Calculations on Sc on Hf's site next to Zr on Hf's site in monoclinic HfO2 in P21/c with HSE06 yield a pairing energy (Sc_Hf^{0} + Zr_Hf^{0} -> (Sc_Hf–Zr_Hf)^{0}, energy cost of separating the pair) of 0.00 eV and a pairing energy (Sc_Hf^{-1} + Zr_Hf^{0} -> (Sc_Hf–Zr_Hf)^{-1}, energy cost of separating the pair) of 0.02 eV.